With PBEsol+DMFT, we obtain for N₄TaTiZr₂ in Cmmm a largest lasting moment of a d shell in the paramagnet of 0.156 μB, a largest instantaneous moment of a d shell of 1.451 μB and a mass enhancement of the quasiparticles of 1.105.